Calculations on V_Ni^0 in MoNiRu2 (P4/mmm, No. 123) (32-atom supercell, elemental reference states) with DFT (PBEsol) yield an energy of formation of 3.07 eV.
With DFT (PBEsol), we obtain for V_Ag^0 in AgGa4Zn5 (R-3m, No. 166) (40-atom supercell, elemental reference states) an energy of formation of 0.98 eV.
Calculations on V_Hf^0 (14-fold site) in Hf3Mn2Zr (P4/mmm, No. 123) (24-atom supercell, elemental reference states) with r2SCAN meta-GGA (remark: doubtful) yield an energy of formation of 1.51 eV.
Calculations on H_i^0 in Br6IK (P-1, No. 2) (24-atom supercell, elemental reference states) with r2SCAN meta-GGA yield an energy of formation of 0.55 eV.
With r2SCAN meta-GGA, we obtain for Pd_Ag^0 in AgPd2Zn (Fm-3m, No. 225) (32-atom supercell, elemental reference states) an energy of formation of 0.00 eV.
Calculations on V_Pb^0 (site 3 of 3) in CdPbS2 (P1, No. 1) (24-atom supercell, elemental reference states) with r²SCAN+rVV10 yield an energy of formation of 2.58 eV.
Calculations on V_Zn^0 (site 2 of 4) in Hf3ScZn8 (P3m1, No. 156) (36-atom supercell, elemental reference states) with HSE06 hybrid DFT (remark: doubtful: it includes the strain energy of another functional's geometry) yield an energy of formation of 1.97 eV.
Calculations on Y_Ga^0 in GaI4Y (C2/m, No. 12) (36-atom supercell, elemental reference states) with SevenNet-0 (machine-learned potential) (remark: doubtful: it includes the strain energy of another functional's geometry) yield an energy of formation of -1.87 eV.
Calculations on La_i^0 in LaN2 (I4/mmm, No. 139) (24-atom simulation cell, La-rich chemical potentials) with r2SCAN meta-GGA yield an energy of formation of 4.98 eV.
Calculations on a neutral Zr interstitial in HfZr3 (Pmm2) (32-atom cell, Zr-rich) with r2SCAN meta-GGA yield an energy of formation of 3.09 eV.
Calculations on V_Ta^0 (site 2 of 2) in MoP3TaW (Pmm2, No. 25) (48-atom supercell, elemental reference states) with DFT (PBEsol) yield an energy of formation of 3.30 eV.
With r²SCAN+D3(BJ)+SOC, we obtain for Zn_Ca^0 in CaHSbZn (P3m1, No. 156) (36-atom supercell, elemental reference states) an energy of formation of 3.93 eV.
With SOGGA, we obtain for Al_Cd^0 in sodalite-type Al6Cd4O12Te (46-atom supercell, elemental reference states) (remark: doubtful: it includes the strain energy of another functional's geometry) an energy of formation of -1.17 eV.
Calculations on V_Al^0 (3-fold site) in Al2As2In3N3 (Cm, No. 8) (30-atom supercell, elemental reference states) with r²SCAN+SOC yield an energy of formation of 4.83 eV.
Calculations on Li_i^0 in F6InPt (P-1, No. 2) (32-atom supercell, elemental reference states) with HSE06 hybrid DFT (remark: doubtful: it includes the strain energy of another functional's geometry) yield an energy of formation of -4.11 eV.
Calculations on Mg_Sn^0 in MgO3Sn2 (Pmmn, No. 59) (24-atom supercell, elemental reference states) with HSE06+D3(BJ) (remark: doubtful: it includes the strain energy of another functional's geometry) yield an energy of formation of -2.07 eV.